First-principles data

At the HSE06 level, Mo8W2NbTa [P-1, No. 2] ((100) plane strained biaxially by +2.4%, remaining dimensions unchanged) shows a density of states N(E) averaged over approximately E_F ± 0.4 eV of 0.388 states/eV per atom, an E_strain of 34.74 meV atom⁻¹ and an average in-plane stress (σ_xx + σ_yy)/2 (tensile > 0) of 13.76 GPa.
According to r²SCAN, Al3VNb2 [C2/m, No. 12] has a density of states N(E) averaged over approximately E_F ± 0.4 eV of 0.553 states/eV per atom and a maximum zone-centre phonon frequency ω_max of the modelled cell of 334.8 cm^-1.
At the HISS level, Sn7Ge6Pb2Si [Pm, No. 6] shows a density of states N(E) averaged over approximately E_F ± 0.4 eV of 0.028 states/eV per atom and a mixing enthalpy with respect to Pm Sn7Ge6Si3 and Pm Sn7Ge6Pb3 of 11.17 meV atom⁻¹.
At the LDA level, Pt4S2SeOTe4 [Cm, No. 8] shows a density of states N(E) averaged over approximately E_F ± 0.4 eV of 0.298 states/eV per atom.
According to LDA, Ag3AsO4 [P-43n] has a density of states N(E) averaged over approximately E_F ± 0.4 eV of 0.316 states/eV per atom.
At the r2SCAN+SOC level, ZnPt2Sc2 [C2/m, No. 12] shows a density of states N(E) averaged over approximately E_F ± 0.4 eV of 0.583 states/eV per atom.
At the PBEsol level, WScMg2S6 [R3, No. 146] shows a density of states N(E) averaged over approximately E_F ± 0.4 eV of 0.395 states/eV per atom, a Hill shear modulus of 39.34 GPa, a VRH-averaged elastic modulus E of 102.3 GPa, a C11 of 134.2 GPa, a C12 of 57.75 GPa and a C13 of 64.37 GPa.
At the r2SCAN+SOC level, Al4Cu4Mo3V [I4mm, No. 107] shows a density of states N(E) averaged over approximately E_F ± 0.4 eV of 0.441 states/eV per atom and a mixing enthalpy with respect to P4/nmm VCuAl and P4/nmm MoCuAl of 2.462 meV atom⁻¹.
According to vdW-DF3-opt2, VTa [P4/mmm, No. 123] (3/3 SL) has a density of states N(E) averaged over approximately E_F ± 0.4 eV of 1.453 states/eV per atom.
According to LDA+U, CoTeO [P4/nmm, No. 129] has a density of states N(E) averaged over approximately E_F ± 0.4 eV of 0.267 states/eV per atom, a spin polarization near the Fermi level of 3.65 % and a maximum atom-resolved spin moment of 2.564 μB.
According to r2SCAN+SOC, GaAlNb5Ta3Ge2 [P1, No. 1] has a density of states N(E) averaged over approximately E_F ± 0.4 eV of 0.618 states/eV per atom and a mixing enthalpy with respect to P422 Ta8AlGaGe2 and P422 Nb8AlGaGe2 of 2.473 meV atom⁻¹.
At the PBEsol level, ScZr3Sb2 [P-4m2, No. 115] shows a density of states N(E) averaged over approximately E_F ± 0.4 eV of 0.785 states/eV per atom, a maximum zone-centre phonon frequency ω_max of the modelled cell of 288.0 cm^-1 and a mixing enthalpy with respect to P4/nmm Sc2Sb and P4/nmm Zr2Sb of 46.88 meV atom⁻¹.
According to optB86b-vdW, MoSn3S6Se2 [P3m1, No. 156] has a density of states N(E) averaged over approximately E_F ± 0.4 eV of 0.238 states/eV per atom.
According to LAK, SnY2La4SiC2 [I4/mmm, No. 139] has a density of states N(E) averaged over approximately E_F ± 0.4 eV of 0.501 states/eV per atom.
According to BEEF-vdW, Al2V6NbTa3 [R3m, No. 160] has a density of states N(E) averaged over approximately E_F ± 0.4 eV of 1.126 states/eV per atom and a mixing enthalpy with respect to R-3m Nb2V3Al and R-3m Ta2V3Al of 0.168 meV atom⁻¹.
At the r2SCAN+D3(BJ) level, Rh4Cu [I4/m] shows a density of states N(E) averaged over approximately E_F ± 0.4 eV of 1.193 states/eV per atom.
At the PBEsol level, ZrSc4Cd [P4/mmm, No. 123] shows a density of states N(E) averaged over approximately E_F ± 0.4 eV of 1.375 states/eV per atom and a maximum zone-centre phonon frequency ω_max of the modelled cell of 221.4 cm^-1.
According to OFR2, HfTaO4 [I41md] (on the lattice of HfVO4) has a density of states N(E) averaged over approximately E_F ± 0.4 eV of 0.438 states/eV per atom.
According to HSE06, Fe2Rh4SnPb [Cmmm] has a density of states N(E) averaged over approximately E_F ± 0.4 eV of 0.241 states/eV per atom, a spin polarization near the Fermi level of -9.09 %, a maximum zone-centre phonon frequency ω_max of the modelled cell of 233.7 cm^-1, a maximum atom-resolved spin moment of 3.622 μB and a mixing enthalpy with respect to I4/mmm FeRh2Sn and I4/mmm FeRh2Pb of 2.040 meV atom⁻¹.
According to rSCAN, inverse perovskite AlSc3N has a density of states N(E) averaged over approximately E_F ± 0.4 eV of 0.438 states/eV per atom.
According to HSE06, Sr2Pd2Mn2Si3Ge [C2] has a density of states N(E) averaged over approximately E_F ± 0.4 eV of 0.340 states/eV per atom, a spin polarization near the Fermi level of 14.12 % and a maximum atom-resolved spin moment of 4.201 μB.
At the HSEsol level, MnVZr2 [R-3m, No. 166] (fixed Zr2VW cell) shows a density of states N(E) averaged over approximately E_F ± 0.4 eV of 0.651 states/eV per atom, a spin polarization near the Fermi level of -18.95 % and a maximum atom-resolved spin moment of 4.330 μB.
At the r²SCAN level, TiHfTaGe6 [P2] shows a density of states N(E) averaged over approximately E_F ± 0.4 eV of 0.302 states/eV per atom, a maximum zone-centre phonon frequency ω_max of the modelled cell of 275.5 cm^-1 and a mixing enthalpy with respect to C222 TiTa2Ge6 and C222 TiHf2Ge6 of -4.848 meV atom⁻¹.
According to BEEF-vdW, ZrRu6Si4 [P-6m2] has a density of states N(E) averaged over approximately E_F ± 0.4 eV of 0.901 states/eV per atom.